First-principles data

* orthorhombic In4AlP4Sb (Imm2): PBEsol softest optical mode frequency at q = 0 (negative if unstable) 33.71 cm⁻¹